Compound  System  Theory  Remark  High-frequency dielectric constant perpendicular to the c axis  εzz^∞ (z ∥ c)
Be/Ti co-substituted wurtzite AlN with cation-site fractions of 4.17% Be and 4.17% Ti  zero stress, one Al₄₄Be₂Ti₂N₄₈ special quasirandom structure (SQS)  DFT (r2SCAN)  the same calculation in r2SCAN+rVV10 missed its lab check  4.36  4.60